r2SCAN ΔSCF on r2SCAN+rVV10 geometries predicts that a C atom (bonded to H and 2 C) of intact adsorbed acetylacetone (enol) on pristine (001) facet of m-HfO2 (coverage 0.95 per nm²) (remark: not checked against measurements; the surface is metastable, as it has a lower form; at best metastable, as a reacted form is lower; a bond of the surface opens) has a C 1s binding energy shift relative to C bonded to H and 2 C in gas-phase acetylacetone of -0.73 eV, an initial-state part of the C 1s shift (relative to C bonded to H and 2 C in gaseous Hacac) of 0.55 eV and a final-state (screening) part of the C 1s shift (relative to C bonded to H and 2 C in gaseous Hacac) of -1.28 eV. rev-vdW-DF2//r2SCAN+rVV10 gives the reaction O-H* + SiH3(NiPr2) → O-SiH3* + HNiPr2 (first ligand exchange) on hydroxylated wurtzite ZnO(0001) surface with a bridging OH density of 5.6 nm⁻² (1.08 nm² cell) (remark: r2SCAN+rVV10 missed its lab check on barriers; a barrierless path may exist; the polar slab has an unscreened field) an energy of the transition state above the separated reactants of -1.04 eV and a reverse activation barrier measured from the adsorbed final state of 0.08 eV. r2SCAN on HSE06 geometries predicts that the magnesium–carbon complex (MgSi–CO) in alpha-quartz SiO2 (charge 0, spin 1, about C1 symmetry, nucleus: Si with 3 O at 1.62 Å and 1 C at 1.84 Å, 1.84 Å from the atom with the most spin) (remark: the ground state is unsure) has a Voronoi spin population of the atom of 0.079 electrons. optB88-vdW//rev-vdW-DF2 gives the surface dissociation step CH3CH(CH2)CH3* + * → CH3C(CH2)CH3* + H* on Al/Sc-terminated Al3Sc(111) (remark: the same calculation in rev-vdW-DF2 missed its lab check) an activation barrier relative to the adsorbed reactant of 0.65 eV. PBEsol (partly with r2SCAN force constants) + T-matrix and Boltzmann transport gives interstitial tungsten (W_{i}) in wurtzite AlN [P63mc] (neutral, 1e20 defects/cm³, 300 K, relaxation-time approximation) (remark: the same calculation in r2SCAN missed its lab check; from a small supercell, whose images affect the defect strongly) a phonon frequency at 50% cumulative lattice thermal conductivity of 4.4 THz and a mean free path below which phonons carry 50% of the heat of 51 nm. ωB97M-V/SMD//B3LYP-D4 predicts that the third transition state in the aqueous cleavage of the Ti-O bond of Ti(OH)2F-OTi(OH)3 (a cluster model of TiO2) by F⁻ (3 further explicit waters, etchant at 1 mol/L, a path on which the metal first binds the new group; at this point: Ti-O breaks) has a Ti-O WBO (bond to leaving group) of 0.07, an IAO-derived charge of the titanium center of 1.51 e and an IAO atomic charge on the departing O atom of -0.80 e. r²SCAN gives the vacancy–arsenic complex (VN–AsN) in wurtzite GaN (in its lowest form at each charge) (remark: its two charges lie on unlike sites or axes; not checked against measurements) a (0/+) thermodynamic transition level above the valence band edge of 2.07 eV, a pressure coefficient of the (+1/0) charge transition level with respect to the valence band edge of -10 meV/GPa and a shift per unit pressure of the (+1/0) trap depth measured from the conduction band edge, E_C − E_T of 46 meV/GPa. HSE06 on r2SCAN+rVV10 geometries gives a free-standing (101) film of 8 cation layers cut from polar orthorhombic (Pca21) Hf0.5Zr0.5O2 (polar axis c, Hf and Zr in alternate planes, with 3 × (O replaced by NH) on each face per 37 Å² cell) (remark: not checked against measurements; it may have no barrier to the lower form; sensitive to the arrangement of H; only metastable) a ΔE_vac (P+ surface minus P− surface) of -1.99 eV and a ΔIP vs. bare film (bulk VBM reference, mean of both surfaces) of -0.65 eV. PBE0-D3(BJ)//ωB97X-D3(BJ) predicts that the gas-phase dissociative ionization e⁻ + TaCl5(NMe3) → TaCl4(NMe3) + Cl⁺ + 2 e⁻ (remark: not checked against measurements) has a thermochemical threshold at 0 K of 16.46 eV. rev-vdW-DF2//r2SCAN+rVV10 predicts that the ligand transfer Cl* + Al(CH3)3 → CH3* + AlCl(CH3)2, which hands CH3 to a top Mg atom (originally bonded to 5 Cl) on MgCl2(10-14) (1.56 nm² cell) (remark: not checked against measurements) has a binding energy of the reactant on the surface before reaction (negative if bound) of -0.93 eV and a net reaction energy including product desorption, relative to the separated reactants of 0.85 eV. scalar-relativistic PBE0 gives the Sn–Ta pair (neutral atoms, isolated) (lowest electronic state found, relative to the separate atoms) (remark: not checked against measurements; lacks spin-orbit coupling, which matters here) an interaction potential at an internuclear distance of 1.8 Å of 8.555 eV, an interaction potential at an internuclear distance of 2 Å of 2.168 eV, an interaction potential at an internuclear distance of 2.2 Å of -0.774 eV and an interaction potential at an internuclear distance of 2.4 Å of -1.940 eV. RPBE//r2SCAN+rVV10 gives the reaction Al* + 3 F* + 3 Hacac(g) → Al(acac)3(g) + 3 HF(g) at the added Al atom (originally bonded to 5 F) on α-AlF3(01-12) carrying one AlF3 adspecies (1.92 nm² cell) (remark: r2SCAN+rVV10 missed its lab check on which materials etch) a total reaction energy per atom removed of 1.61 eV. CCSD(T)//ωB97X-D3(BJ) gives the gas-phase ion-pair formation e⁻ + BH2(OtBu) → BH2⁻ + OtBu⁺ (rearranged) + e⁻ (remark: not checked against measurements; a ground state's spin is unsure) a thermochemical threshold at 0 K of 11.72 eV. r2SCAN with semicore states gives an O atom (bonded to 3 Ga at 1.82 to 2.00 Å) in a-In–Ga–Zn–O with cation ratio In:Ga:Zn = 1:2:1 (defect-free, quenched sample 3) (remark: such values missed their lab check; a learned potential made the glass) a C_Q(¹⁷O) of 5.53 MHz. transition-state theory on r2SCAN+rVV10 gives the reaction Si-O + H2O → Si-OH + H-O of one molecule with one Si-O bond in methylated silica glass (SiCOH) with three Si atoms for every two methyl groups (simulation cell Si27C18O45H54) (at one 1.63 Å bond picked for a low transition state, with the attacked Si bonded to 4 O, and the leaving O to 2 Si at an angle of 126° to the bond) (remark: not checked against measurements; the glass is a bond-switching model; no tunnelling or back reaction) a lg A at 25 °C (prefactor A in s⁻¹, incl. ZPVE contribution) of 13.1, an intrinsic rate constant at 400 °C with the molecule in place at the bond (log10 of the value in s⁻¹) of 2.3, a log₁₀ of the pseudo-first-order rate constant per bond in s⁻¹, in equilibrium with gas at 1 bar and 400 °C of -1.2, a lg A at 400 °C (prefactor A in s⁻¹, incl. ZPVE contribution) of 12.2, an intrinsic rate constant at 900 °C with the molecule in place at the bond (log10 of the value in s⁻¹) of 6.2 and a log₁₀ of the pseudo-first-order rate constant per bond in s⁻¹, in equilibrium with gas at 1 bar and 900 °C of 1.5. HSE06-D3(BJ)//r2SCAN+rVV10 gives the etch reaction 1/2 Y2O3(s) + 3 HCl(g) + pyridine(g) → YCl3(py)(g) + 1.5 H2O(g) (py = pyridine) of Y2O3 in its bulk form [Ia-3] (remark: only r2SCAN+rVV10 has a lab check's verdict) a total reaction energy per atom removed of -0.43 eV. RPBE//r2SCAN+rVV10 gives the removal of one surface atom as GeBr(g) on initially bare Ge(100), with buckled dimers (p(2×2)), after adsorbing 0.8 HBr per nm² (1.28 nm² cell) (remark: not checked against measurements; an upper bound) a removal energy of the most easily removed site found, with surface species providing any ligands of 3.66 eV. r²SCAN gives the platinum–boron complex (PtSi–BSi) in diamond cubic Si [Fd-3m] (charge -1, Cs symmetry, local vibrational mode: the 3rd highest of 3) (remark: less sure, as it changed much in a smaller cell) a proportion of the vibrational mode's kinetic energy localised on the boron of the defect of 0.77, a kinetic energy distribution (KED) fraction for one silicon atom 2.10 Å from the defect's boron of 0.07, a kinetic energy distribution (KED) fraction for one silicon atom 2.01 Å from the defect's boron of 0.04 and a vibration angle of the defect's B atom from a ⟨110⟩ direction of 11 °. RPBE//rev-vdW-DF2 predicts that Pt(CH3C(O)CHC(CH2)O) adsorbed on Si-terminated PtSi(011) (axes b < a < c) (remark: the same calculation in rev-vdW-DF2 missed its lab check) has an E_f (vs. Pt(s), CH4(g), H2O(g), H2(g)) of 5.93 eV. HSE06-D3(BJ)//r2SCAN+rVV10 predicts that the reaction O-H* + MoOF4 → O-MoF4(OH)* on (0001) surface of wurtzite CoO bearing 5.7 bridging OH groups per square nanometre, representing cobalt native oxide (1.40 nm² cell) (remark: not checked against measurements; its electronic state is in doubt; other bonds change too) has an energy of the adsorbed products relative to the separated reactants, with surface annealing of -1.43 eV. r2SCAN+rVV10 gives the removal of one surface atom as RuO3(g) on O-adsorbed Ru(0001) (θ = 23.8 O/nm², initially adsorbate-free surface) (0.76 nm² cell) (remark: not checked against measurements; a rebuilt layer, which a real surface needn't reach; an upper bound; r2SCAN+rVV10's magnetism here may be an artefact) a removal energy of the most easily removed site found, with surface species providing any ligands of 3.91 eV. r2SCAN+rVV10 predicts that a TiO2/HfO2 superlattice (rutile phase, (110) stacking) (2 and 2 cation planes in turn, stress-free, space group P-1, the ideal rutile cell's axes a ≤ b) (remark: not checked against measurements) has an a-axis length of 4.726 angstrom, a unit cell parameter b of 4.732 angstrom, a unit-cell edge length c of 3.111 angstrom, a cell volume divided by the number of formula units of 34.77 Å3 and a largest cell-angle deviation Δθ_max from 90° of 1.4 °. GGA-PBEsol predicts that the [001] step on the (110) surface of cubic RuAl [Pm-3m] (unreconstructed, one layer high) (remark: not checked against measurements; fitted to a few narrow terraces) has a step-step interaction coefficient A (energy per unit length A/w², terrace width w) of 761 meV Å. r²SCAN gives polar orthorhombic (Pca21) HfO2 with Y on 3.12% of the cation sites, Sc on 3.12% of the cation sites and compensating vacancies on 1.56% of the O sites (stress-free, one quasi-random Hf30YScO63 cell, uniform polarization reversal with oxygen crossing the cation planes, through Pbcm) (remark: not checked against measurements) a polarisation switching barrier of 177.6 meV per formula unit, a relative energy of the reversed state (initial state = 0, dopants not redistributed) of 3.0 meV per formula unit and a P_sp (half the switching charge along c) of 68.4 μC/cm². RPBE on rescaled r2SCAN geometries gives a freestanding 0.23 nm thick membrane with (111) surface orientation, made of cubic Al [Fm-3m] (1 atomic layer, 300 K, current along [1-21]) (remark: not checked against measurements) a Sharvin conductance per width G_Sh/W at a Fermi-level offset of -0.2 eV of 6.17 G₀/nm, a Sharvin conductance per width G_Sh/W at a Fermi-level offset of -0.1 eV of 6.41 G₀/nm, a Sharvin conductance per width G_Sh/W at a Fermi-level offset of +0.1 eV of 6.45 G₀/nm and a Sharvin conductance per width G_Sh/W at a Fermi-level offset of +0.2 eV of 6.29 G₀/nm. RPBE//rev-vdW-DF2 predicts that the HCN–TiSi2(131) adsorption system (Strukturbericht C54 substrate, Si/Ti termination, Miller indices in the a < b < c setting) (remark: the same calculation in rev-vdW-DF2 missed its lab check; the surface itself rearranges) has an E_ads (negative if bound) of -1.32 eV and a formation energy relative to CH4(g), NH3(g) and H2(g) of 1.88 eV. rev-vdW-DF2 predicts that loss of one Cl atom from adsorbed SiHCl to the surface, forming SiH* and Cl*, on Si-terminated NbSi2(10-12) (remark: the saddle is mainly another motion than the bond's breaking) has a silicon-chlorine distance in the activated complex (bond being broken) of 2.16 angstrom, an abs(ν_imag) at the TS, rigid slab of 17 cm^-1, a net Bader charge on the adsorbate in the activated complex of -0.35 e and a zero-point energy correction to the forward activation energy of 0.00 eV. HSE06 predicts that Ta on Mo's site beside an adatom of H in free-standing monolayer 2H-MoSe2 (remark: the same atoms are lower as another defect; such values missed their lab check) has a (−/0) thermodynamic transition level above the valence band edge of 1.86 eV, a (−/0) thermodynamic transition level below the conduction band edge of 0.12 eV and a (0/-1) charge transition level relative to the vacuum level of -3.87 eV. HSE06 gives orthorhombic ScNiGa2 [Cmcm] (r2SCAN structure, axes a < c < b) a (ρ₀λ)_a, constant mean free path of 11.4 ×10⁻¹⁶ Ω m², a resistivity–mean free path product for transport along b, constant-λ approximation of 17.8 ×10⁻¹⁶ Ω m², a c-axis ρ₀λ figure of merit in the constant-mean-free-path approximation of 18.7 ×10⁻¹⁶ Ω m² and a ρ×λ figure of merit (constant mean free path, from the isotropic average of the conductivity tensor) of 15.2 ×10⁻¹⁶ Ω m². HSE06-D3(BJ)//r2SCAN+rVV10 gives the reaction HfI4 → HfI3* + I* on amorphous Al2O3 with 7.2 OH per 100 Å² of surface (1.11 nm² cell) (remark: r2SCAN+rVV10 missed its lab check on barriers; one patch of a glass that a learned potential made; other bonds change too; the slab has a lower form) a saddle-point energy relative to the isolated reactants of -2.62 eV. HSE06 gives m-phase (P21/c) HfO2 containing 12.5 at.% Al on a cation basis and compensating V_O on 3.12% of the O sites, with Al successively filling adjacent cation planes parallel to (001) of the polar phase (stress-free, Hf28Al4O62 cell) a ⟨ε^S⟩, static relative permittivity of 16.9, a minimum principal value of the static relative permittivity tensor at fixed strain of 14.5, an intermediate principal value of the clamped static dielectric tensor of 17.0 and a greatest principal value of the static relative permittivity tensor at zero strain change of 19.2. rev-vdW-DF2 with HSE06 band edges gives interstitial Ta in trigonal Te [P3121] (with the pure elements as reservoirs) (remark: an unsure finite-size correction; a lower state may be missing; not checked against measurements) an energy of defect formation with the Fermi level at the gap centre of 1.22 eV and a q minimizing the formation energy E_f(q) at E_F = E_g/2 above the VBM of 1 e.